{"compound": "gas-phase ion-pair formation e⁻ + MoCl(NMe2) → Mo(NMe2)⁺ + Cl⁻ + e⁻", "method": "ωB97M-V//ωB97X-D3(BJ)", "remark": "not checked against measurements", "thermodynamic threshold (T = 0 K) [eV]": 7.14}
{"compound": "the gas-phase reaction GeCl3I → GeCl3 + I", "method": "a collision-limit estimate on CCSD(T)//PBE0-D3(BJ)", "remark": "not checked against measurements", "log10 of an upper bound on the high-pressure rate constant in s⁻¹ at 200 °C": -10.7, "log10 of an upper bound on the high-pressure rate constant in s⁻¹ at 300 °C": -5.9, "log10 of an upper bound on the high-pressure rate constant in s⁻¹ at 400 °C": -2.5}